Simulation summary

- In2AlSc3N6 (#12): vdW-DF2 alloy formation enthalpy from the C2/m parent compounds ScInN2 and ScAlN2 15.45 meV/atom
- B2 AlRu (#221), V_Ru^{0} center, 32-atom cell, Al-rich: DFT-PBE (remark: doubtful: it includes the strain energy of another functional's geometry) ΔE_f 0.25 eV
- PNbS4 (#82), Mo_Nb center, 1 in 8: r2SCAN+D3(BJ)-ATM (remark: doubtful) net spin magnetization integrated over the cell 1.061 μ_B
- zinc-blende HgSe(110) surface (#216), 8.7 Å film: DFT-r2SCAN conduction band minimum below the vacuum level 4.71 eV
- NbTaNa2O6 (#146): SevenNet-0 (machine-learned potential) heat of formation -2.57 eV per atom
- Ge3Si2C3(11-20) surface (#156), 8.2 Å film: DFT-PBE γ_surf 0.71 J/m^2
- Ga2NbSc(110) surface (#123), 10.2 Å film: PW91 (remark: doubtful: it includes the strain energy of another functional's geometry) γ_surf 1.12 J/m^2
- SnCuO2 (P4mm): DFT (LDA) DOS within ~0.2 eV of E_F 0.375 states/eV per atom, average Fermi velocity 3.779 10⁵ m/s
- InN (F-43m), (110) surface, 8.9 Å film: TPSS (remark: doubtful: it includes the strain energy of another functional's geometry) γ_surf 1.35 J/m^2
- zinc-blende AlP: DFT (LDA) hole effective mass (harmonic mean over directions) 0.337 m₀, Hill shear modulus 49.37 GPa, E_Hill 124.9 GPa, C11 133.4 GPa, C12 66.42 GPa, C44 64.03 GPa
- SnSiGe2 (#160), B_Si center, 25% B: DFT-PBE DOS within ~0.4 eV of E_F 0.150 states/eV per atom
- Zr3WRu2Si3 (Amm2): PW91 cell volume per atom 16.3 Å³/atom
- CuInSe2 (R3m), (11-20) surface, 4.1 Å film: DFT-PBEsol ⟨d_NN⟩ 2.422 Å, film thickness t from the outermost nuclear positions 2.708 Å, min. internuclear distance 2.318 Å
- WSeTe (#186), freestanding sheet, 3 layers: HSEsol computed minimum direct band gap 0.822 eV
- B2 AlNi, Zn_Al center, 1 in 16: DFT-PBEsol DOS within ~0.4 eV of E_F 0.440 states/eV per atom
- Sr2CuO3 (Immm), (010) surface, 3.9 Å film: DFT-PBE work function Φ 3.36 eV
- Cd4MgO5 (#12), Au_Cd center (site 2 of 2), 1 in 12: DFT-PBEsol substitution energy 3.17 eV
- BiIn (#216): PET-OMat-S (machine-learned potential) heat of formation 0.03 eV per atom
- SnGeSb4Te8 (#10): PET-OMat-S (machine-learned potential) heat of formation -0.02 eV per atom
- HfZrO4(100) surface (#119), 8.0 Å film: revPBE conduction band minimum below the vacuum level 2.58 eV
- TiHfO4 (#12): DFT-PBEsol min. internuclear distance 1.747 Å
- SnHfSr2O6(100) surface (#87), 8.7 Å film: DFT-PBE conduction band minimum below the vacuum level 3.47 eV
- In2NSb(11-20) surface (#160), 3.9 Å film: DFT-PBE conduction band minimum below the vacuum level 3.65 eV
- WZrN2O2 (#12): DFT-PBEsol lattice parameter a 13.20 Å, b lattice parameter 3.891 Å, cell parameter along the c axis 6.781 Å, ρ 6.684 g cm⁻³, ⟨d_NN⟩ 1.940 Å, conventional unit-cell parameter β 107.0 degrees
- zircon-type BNbO4(110) surface, 4.4 Å film: HSE06@PBE computed minimum direct band gap 4.620 eV
- V2Hf2GeSi (#99), Mo_V center, 1 in 8: DFT-PBEsol lattice parameter a 3.648 Å, cell parameter along the c axis 7.170 Å, average distance from the dopant site to its 8 nearest neighbors 2.592 Å, volumetric strain based on volume per atom 0.618 %
- Bi2S3, freestanding sheet: DFT-PBE ionization potential (IP) 6.46 eV
- Ga4InAs5(100) surface (#44), 6.2 Å film: HSEsol computed minimum direct band gap 1.133 eV [experimental value: Ga0.8In0.2As (alloy, F-43m): band gap = 1.13 eV (film, 300 K, direct; epitaxial single crystal on (100) GaAs, n = 1e17-1e18 cm-3, electroreflectance)]
- C54 TiSi2(001) surface, 8.5 Å film: DFT (LDA) γ_surf 2.25 J/m^2
- WGeSi(001) surface (#63), 9.3 Å film: DFT-r2SCAN DOS within ~0.2 eV of E_F 0.564 states/eV per atom
- PtRhCo4Ni2Al8 (I4/mmm): MACE-MPA-0 (machine-learned potential) Hill shear modulus 87.04 GPa, E_Hill 226.2 GPa, maximum phonon frequency at Γ (simulation cell) 365.6 cm⁻¹, alloy formation enthalpy from the P4/mmm parent compounds RhCo2NiAl4 and PtCo2NiAl4 -4.638 meV/atom, ν (Hill average) 0.299, longitudinal wave velocity of the polycrystalline aggregate 6.444 km s⁻¹
- CaN2 (#139), B_N center, 1 in 16: DFT-PBEsol DOS within ~0.4 eV of E_F 0.428 states/eV per atom